Computed values

Calculations on the CF₃CH + F⁻ channel of DEA to gaseous CF₃CHF (parent molecule: 1,2,2,2-tetrafluoroethyl radical) with r2SCAN-D4//ωB97X-D3(BJ) (remark: not checked against measurements) yield a thermochemical threshold energy at 0 K of 1.82 eV.

With HSE06 on r2SCAN+rVV10 geometries, we obtain for antipolar orthorhombic (Pbca) ZrO2 with Al on 12.5% of the cation sites and F on 6.25% of the anion sites (stress-free, one quasi-random Zr28Al4O60F4 cell) (remark: not checked against measurements; the polar phase is strongly distorted; a more distorted form of the stress-free polar phase is lower) an energy relative to the polar Pca21 phase of 17.7 meV per formula unit.

Calculations on CCHCHCCCH₂CC* + O* → CCHCHCCCHCC* + OH* on Ir(211) with rev-vdW-DF2 (remark: not checked against measurements) yield a reaction energy (each species adsorbed separately) of 0.30 eV.

With HSE, we obtain for an In-on-Hf substitution neighboring the O vacancy in monoclinic HfO₂ (on O bonded to 3 Hf at 2.08 Å on average, magnetization 1 μB per cell at charge 0 and 0 μB per cell at charge -1) (remark: one charge is never the lowest (negative U)) a transition level above valence band (0/-1) of 3.28 eV and a transition level below conduction band (0/-1) of 2.44 eV.

With rev-vdW-DF2, we obtain for solid Mn(CO)5Br (molecular crystal, space group Pnma, 4 formula units per primitive cell) a density of 2.320 g/cm³, a shortest lattice constant of 6.011 Å, a middle lattice constant of 11.244 Å, a longest lattice constant of 11.642 Å and a lowest optical phonon wavenumber at Γ of 29 cm-1.

Calculations on a surface Ru atom (bonded to 9 Ru, and to C of the adsorbate; 1.2 Å below the adsorbate-free surface's top heavy atom) beside intact adsorbed HCHO on O(2×2)/Ru(0001) surface with hcp-site O at 1/4 ML coverage (at a coverage of 0.99/nm²) with r2SCAN ΔSCF on r2SCAN+rVV10 geometries yield a core-level Ru 3d5/2 binding energy (from the Fermi level, calibrated to one measured line) of 279.48 eV, a core-level Ru 3d5/2 binding-energy shift (relative to the substrate's own line) of -0.51 eV, an initial-state part of the Ru 3d5/2 shift (relative to the substrate's own line) of -0.50 eV and a final-state (screening) part of the Ru 3d5/2 shift (relative to the substrate's own line) of -0.01 eV.

Calculations on perovskite (SrTiO₃)_8 containing 2 substitutional Hf at Ti positions (single quasirandom configuration, fully relaxed at zero pressure) with r2SCAN+rVV10 (remark: not checked against measurements) yield an energy relative to 0.75 perovskite SrTiO3 + 0.25 perovskite SrHfO3 of 56.4 meV per formula unit.

Calculations on the Zr adatom on Al-terminated D023 Al3Zr(112) (unreconstructed, termination with the lowest surface energy) with r²SCAN (remark: not checked against measurements; may include the magnetism of the slab's underside; uses lower magnetic states in which it wasn't relaxed) yield a Vineyard attempt frequency (along [-110]) of 12 THz and a magnitude of the saddle's imaginary frequency (along [-110]) of 1.5 THz.

With r2SCAN-D4/SMD//B3LYP-D4, we obtain for the aqueous cleavage of the Si-N bond of Si(OSiH3)(NH2)2-NHSiH3 (a cluster model of silicon oxynitride) by OH⁻ (3 further explicit waters, etchant at 1 mol/L, associative path) (remark: this method missed its lab check; the change with temperature is unreliable; ωB97M-V's Si-N barriers are far below those from measured etch rates) a log10 of the Eyring rate per bond in s⁻¹ (80 °C, 1 mol/L of etchant) of 3.6.

With r2SCAN+rVV10, we obtain for a free-standing (001) film of 6 cation layers cut from θ (C2/m) Al2O3 (indexed on a 11.8 × 2.9 × 5.6 Å cell, 2×1 cell, with 2 NH3 taken up on each face per 34 Å² cell) (remark: not checked against measurements) a surface energy (mean of both faces, relative to the crystal and free NH3 at 0 K) of 0.57 J/m², an energy relative to the bulk α (corundum, R-3c) phase and free NH3 at 0 K of 177.8 meV per cation, an energy of the crystal that it was cut from relative to the bulk α (corundum, R-3c) phase of 76.9 meV per cation and an energy change from the bare film (per NH3 taken up, negative if favorable) of -2.304 eV.

Calculations on an In atom (bonded to 5 O at 2.06 to 2.29 Å) in a-In–Ga–Zn–O with cation ratio In:Ga:Zn = 1:1:2 (pristine, quenched model 3) with LAK on r2SCAN geometries (remark: such values missed their lab check, which had only other elements; a learned potential made the glass) yield a quadrupole coupling C_Q of ¹¹⁵In of -294 MHz.

With r2SCAN+rVV10, we obtain for a free-standing ZrO₂ slab (parent phase: monoclinic P21/c, orientation: (010), cation layers: 4) (nothing adsorbed on either face) (remark: not checked against measurements; the film left that phase as it relaxed, and what it became depends on the search) a mean cation Bader charge in cation layer 1 (counted from the surface, mean of both faces) of 2.62 e and a mean cation Bader charge in cation layer 2 (counted from the surface, mean of both faces) of 2.66 e.

Calculations on interstitial H in amorphous In-Ga oxide (In:Ga = 1:5) (mean over sites) with HISS (remark: a learned potential made the glass; not checked against measurements; a larger cell would probably lower r2SCAN's barrier at some sites) yield a lowest single-hop barrier (charge -1, from H on metal to a hydroxyl) of 1.44 eV.

Calculations on the gas-phase oxygen transfer Ru(tmm)(CO)2 + N2O → RuO(tmm)(CO)2 + N2 (tmm: trimethylenemethane) with transition-state theory with Eckart tunneling on PBE0-D3(BJ)//ωB97X-D3(BJ) (remark: the same calculation in ωB97M-V missed its lab check on rates; needs a change of spin, so may be far slower) yield a log10 of the rate constant in cm³ molecule⁻¹ s⁻¹ (100 °C, singlet path, high-pressure limit) of -31.9, a log10 of the rate constant in cm³ molecule⁻¹ s⁻¹ (200 °C, singlet path, high-pressure limit) of -27.9, a log10 of the rate constant in cm³ molecule⁻¹ s⁻¹ (300 °C, singlet path, high-pressure limit) of -25.2 and a log10 of the rate constant in cm³ molecule⁻¹ s⁻¹ (400 °C, singlet path, high-pressure limit) of -23.3.

With r2SCAN+rVV10, we obtain for the reaction In(hfac)3* → In vacancy + In(hfac)3(g) at a top In atom (originally bonded to 6 F) on InF₃(01-12) (surface area of 1.17 nm² per cell) (remark: not checked against measurements; a state may be metastable; crowded by its periodic images) a desorption energy of the etch product of 2.90 eV.

With r2SCAN ΔSCF, we obtain for an O atom (of a hydroxyl; neighbours Zn at 2.12 Å (which has 5 O), In at 2.24 Å (6 O), In at 2.31 Å (6 O); H at 0.996 Å; 1.0 Å from the defect) at interstitial H (charge -1; as a hydroxyl; nearest metals In at 2.3 Å, In at 2.5 Å, Zn at 2.5 Å, In at 2.6 Å and In at 2.8 Å) in a-In–Ga–Zn–O with cation ratio In:Ga:Zn = 4:2:3 (remark: a learned potential made the glass; metals trap two of the electrons, and in HSE06 such forms are almost never as stable as charge +1; without the cell's charged background, about 0.2 eV higher per unit of positive charge) a core-level O 1s binding-energy shift (relative to its element's mean in the defect-free film) of 1.01 eV.

Calculations on MoO2Cl2 adsorbed on a full inhibitor layer of ethanol (bound by EtOH + OH* → C2H5O* + H2O; 4.7 per nm²) on amorphous Ta2O5 with 4.7 OH per nm² (1.27 nm² cell, gas at 10 Pa) with transition-state theory on ωB97M-V//r2SCAN+rVV10 (remark: not checked against measurements; one patch of a glass that a learned potential made; the slab has a lower form; with estimated vibrations) yield a log10 of the equilibrium fractional coverage by the intact molecule, ignoring reactions (400 °C) of -7.4.

With ωB97M-V//r2SCAN+rVV10, we obtain for the reaction AlH2* + F* → Al vacancy + AlH2F(g) at a top Al atom (originally bonded to 4 F and 2 O) on AlOF (amorphous) (1.39 nm² cell of a rebuilt version of the surface) (remark: not checked against measurements; a state may be metastable; one site of one small amorphous model) a desorption energy of the etch product of 4.62 eV.

With HSE06 on r2SCAN geometries, we obtain for an O atom (bonded to 1 In, 1 Ga and 2 Zn; 3.19 Å from the defect) at an O vacancy holding one H (charge +1; as H on metal; the missing O was bonded to 1 In, 1 Ga and 2 Zn; nearest metals Ga at 1.8 Å, Zn at 2.0 Å, Zn at 2.4 Å, In at 2.6 Å and Zn at 3.5 Å) in amorphous In-Ga-Zn oxide (In:Ga:Zn = 2:1:3) (remark: such values missed their lab check; a learned potential made the glass) a quadrupole coupling C_Q of ¹⁷O of -3.20 MHz.

With r2SCAN on HSE06 geometries, we obtain for a N-on-O substitution neighboring the La vacancy in A-La₂O₃ (charge +1, spin 1/2, on the O site with 4 La at a mean 2.39 Å, about C1 symmetry, nucleus: La with 6 O at 2.34 to 2.56 Å and 1 N at 3.26 Å, 3.26 Å from the atom with the most spin) a net spin on the atom (in its Voronoi cell) of 0.004 electrons.

With ωB97M-V/C-PCM//B3LYP-D4, we obtain for the combined attack of H₃PO₄ and H₃O⁺ on a Si(OH)₃-OSi(OH)₃ cluster representing SiO₂ with Si–O bond rupture in aqueous medium (associative reaction path, 1 M etchant as a preformed complex, 3 added explicit waters) (remark: this method missed its lab check) a Gibbs energy of the reactant complex relative to the separated reactants (25 °C) of 28.3 kJ/mol, a Gibbs energy of the first transition state relative to the separated reactants (Si-O forms and H transfer, 25 °C) of 65.2 kJ/mol, a Gibbs energy of the intermediate relative to the separated reactants (adduct, 25 °C) of 26.2 kJ/mol, a Gibbs energy of the second transition state relative to the separated reactants (Si-O breaks and 2 H transfers, 25 °C) of 61.7 kJ/mol and a Gibbs energy of the product complex relative to the separated reactants (25 °C) of 28.6 kJ/mol.

With PBE0-D3(BJ) on r2SCAN+rVV10 geometries, we obtain for the reaction Si-N + H2O → Si-OH + H-N of one molecule with one Si-N bond in silicon-rich amorphous SiN:H containing 13 at.% hydrogen (modeled as Si₅₂N₅₆H₁₆) (one representative bond, length 1.75 Å, reacting Si center with 1 H and 3 N neighbors, departing N with 3 Si at 108° and 125° relative to the bond) (remark: barely checked against measurements; the glass is a bond-switching model; other bonds change too; probably about 0.2 eV too low, to judge by coupled cluster on molecules; the attacked bond doesn't fully break) an activation barrier (from the molecule's lowest state beside the bond) of 1.88 eV.

Calculations on SiH₂CH₃ adsorbed on the (110) facet of Mo₃Si with Si as the terminating layer with rev-vdW-DF2 yield a shortest bond from adsorbate Si to surface Si of 2.42 Å, a shortest bond from adsorbate Si to surface Mo of 2.50 Å, a shortest bond from adsorbate H to surface Mo of 1.79 Å, a C-H bond length within the adsorbate of 1.10 Å, a C-Si bond length within the adsorbate of 1.87 Å and a longest Si-H bond length within the adsorbate of 1.77 Å.

Calculations on cyclo[C(CCH₂)CCHCHCH] adsorbate on the Si-terminated (111) surface of NiSi₂ with optB88-vdW//rev-vdW-DF2 (remark: the same calculation in rev-vdW-DF2 missed its lab check) yield a formation energy (against CH4(g) and H2(g)) of 8.35 eV.